Simulation summary

Task: estimate the r2SCAN and r2SCAN+rVV10 result for Ba2SrAs2 (space group #14).
Answer: static dielectric constant ε0 17

Task: estimate the r2SCAN result for BaSmCuS3 (space group #63).
Answer: static dielectric constant ε0 15